compound	symmetry	system	functional	remark	result
Co2Al3	I4/mmm, tetragonal	Mn-on-Co substitution (Mn_Co), 1 in every 10 substituted	mBEEF	-	D(E) averaged from about 0.4 eV below to about 0.4 eV above E_F 0.258 states/eV per atom; spin polarization near the Fermi level 29.49 %; total spin magnetic moment of the cell 9.506 μ_B; maximum site-projected spin moment 3.215 μ_B
Pd6AgBi	P4/mmm	-	HSE06	-	D(E) averaged from about 0.4 eV below to about 0.4 eV above E_F 0.479 states/eV per atom
TiMo3S6Se2	Pm, monoclinic	neutral Mo vacancy (V_Mo) (site 3 of 3), 24-atom host supercell	HSEsol	doubtful: the cell, or its vacuum, may be too small for this result	D(E) averaged from about 0.4 eV below to about 0.4 eV above E_F 0.296 states/eV per atom
Ca6Cu2PdAu3	Cmmm, orthorhombic	-	HSEsol	-	D(E) averaged from about 0.4 eV below to about 0.4 eV above E_F 0.491 states/eV per atom; energy relative to the composition-weighted average of Ca2PdAu and Ca2CuAu in their P4/mmm forms -2.392 meV atom⁻¹
Ta11Mo5	Pm, monoclinic	neutral Ta vacancy (V_Ta) (site 5 of 8), 32-atom host supercell	HSE06	-	D(E) averaged from about 0.4 eV below to about 0.4 eV above E_F 0.789 states/eV per atom
Sr2Pd4CuSi3	P-4m2, tetragonal	Sb-on-Si substitution (Sb_Si) (4-fold site), 1 in every 12 substituted	r2SCAN+rVV10+SOC	-	D(E) averaged from about 0.4 eV below to about 0.4 eV above E_F 0.474 states/eV per atom
Ta5Nb4	Fmmm	-	HSE06	-	D(E) averaged from about 0.4 eV below to about 0.4 eV above E_F 1.083 states/eV per atom
Ca4Nb4Sn3Ge	Amm2, orthorhombic	-	vdW-DF2	-	D(E) averaged from about 0.4 eV below to about 0.4 eV above E_F 0.638 states/eV per atom
IrCoNiAl3	Amm2, orthorhombic	-	HSE06	-	D(E) averaged from about 0.4 eV below to about 0.4 eV above E_F 0.189 states/eV per atom; spin polarization near the Fermi level 29.70 %; maximum site-projected spin moment 1.454 μ_B
LaPdGa2Al4	P4/mmm, tetragonal	-	OFR2	-	D(E) averaged from about 0.4 eV below to about 0.4 eV above E_F 0.240 states/eV per atom
MnCu3Te4	P-43m	-	PBEsol	-	D(E) averaged from about 0.4 eV below to about 0.4 eV above E_F 0.580 states/eV per atom; spin polarization near the Fermi level 24.32 %; maximum site-projected spin moment 2.982 μ_B
Sc3Te4	Pbam, orthorhombic	-	r2SCAN+SOC	-	D(E) averaged from about 0.4 eV below to about 0.4 eV above E_F 0.384 states/eV per atom
Hf2PtGe2	C2/m, monoclinic	Fe-on-Pt substitution (Fe_Pt), 16.7% Fe-doped	HSE06	-	D(E) averaged from about 0.4 eV below to about 0.4 eV above E_F 0.282 states/eV per atom
filled skutterudite SrRu4Sb12	-	Ga-on-Sb substitution (Ga_Sb), 1 in every 24 substituted	r2SCAN+SOC	-	D(E) averaged from about 0.4 eV below to about 0.4 eV above E_F 0.422 states/eV per atom
LaZr2CrN4	P21/m	neutral Cr vacancy, 32-atom cell	r2SCAN	-	D(E) averaged from about 0.4 eV below to about 0.4 eV above E_F 0.416 states/eV per atom
211 MAX phase Ti2AlC	-	-	mBEEF	-	D(E) averaged from about 0.4 eV below to about 0.4 eV above E_F 0.373 states/eV per atom